{"formula": "amorphous Al0.8Hf0.2O1.16N0.29 on GaN", "xc": "r2SCAN with hybrid band edges", "remark": "a learned potential made the glass", "hole barrier [eV]": 0.646}
{"formula": "Bi3Fe on amorphous SiO2", "xc": "r2SCAN with HSE06 band edges", "remark": "a learned potential made the glass; doubtful", "hole barrier [eV]": 5.208}
{"formula": "Sc3Ti electrode on a-Al2O3", "xc": "r2SCAN with HSE06 band edges", "remark": "a learned potential made the glass; doubtful", "hole barrier [eV]": 4.933}
{"formula": "crystalline IrRe electrode on a-Al2O3", "xc": "r2SCAN with HSE06 band edges", "remark": "a learned potential made the glass; doubtful", "hole barrier [eV]": 3.627}